DFT results

| Formula | System | Theory | Remark | Isotropic ⁶⁹Ga hyperfine coupling a [MHz] | Axial ⁶⁹Ga hyperfine coupling b (A∥ = a + 2b) [MHz] |
|---|---|---|---|---|---|
| wurtzite GaN | substitutional boron impurity at the gallium site adjacent to a substitutional scandium impurity at the gallium site, charge +1, spin 1/2, about Cs symmetry, nucleus: Ga with 4 N at 1.94 to 1.95 Å, 3.49 Å from the atom with the most spin | r²SCAN on HSE06 geometries | the isotropic part lacks core polarization; in a test radical the isotropic part was over 25% off the all-electron value | -12.0 | 0.54 |